Q: What does DFT-PBEsol give for CoCu2Sn4 (C2/m)?
A: The bulk modulus is 99 GPa.

Task: estimate the DFT-PBEsol result for GdZn2 (Fd-3m, #227).
Answer: volume 18.5 Å³/atom

Task: estimate the DFT-PBEsol result for Zr2Al2BaO8 (P-3, #147).
Answer: elastic Debye temperature 320.7 K

Task: estimate the DFT (LDA) result for beta-BeO (+3% biaxial strain in (100), no Poisson relaxation).
Answer: mean electron effective mass 0.57 m_e

Task: estimate the PET-OMat-S (machine-learned potential) result for Ga4Ca5Ge (P4/mmm, #123) (remark: doubtful: it relaxed to a cell whose proportions differ from the given one's by over 8%).
Answer: elastic constant C44 38.42 GPa, Poisson's ratio (Hill average) 0.226, longitudinal speed of sound in a polycrystal 4.381 km/s, transverse speed of sound in a polycrystal 2.606 km/s and elastic Debye temperature 295.1 K

Task: estimate the r2SCAN+rVV10 result for HfVO4 (I-4m2) (remark: doubtful: it includes the strain energy of another functional's geometry).
Answer: formation energy -3.22 eV/atom

Task: estimate the HSE12 result for Sr4Te3 (R-3m, #166).
Answer: volume 41.2 Å³/atom

Task: estimate the WC result for MoNb3Ti2C4 (P3m1, #156).
Answer: density of states within about 0.2 eV of the Fermi level 0.741 states/eV per atom